the reaction Si(CH3)3(OC(CH3)(CHC(CH3)(O)))* → acac* + Si(CH3)3* on Co(0001), acac: acetylacetonate by rev-vdW-DF2 → TS O···Si distance (bond cleavage) 2.06 angstrom, rigid-slab imaginary frequency at the first-order saddle point, given as a positive number 169 cm⁻¹, net atomic Bader charges summed over the adsorbate in the transition state -0.91 e, zero-point energy correction to the forward activation energy -0.03 eV
the reaction Si(CH3)2(OC(CH3)(CHC(CH3)(O)))* → acac* + Si(CH3)2* on Pt(111), acac: acetylacetonate by rev-vdW-DF2 → TS O···Si distance (bond cleavage) 2.33 angstrom, rigid-slab imaginary frequency at the first-order saddle point, given as a positive number 84 cm⁻¹, net atomic Bader charges summed over the adsorbate in the transition state 0.88 e, zero-point energy correction to the forward activation energy -0.06 eV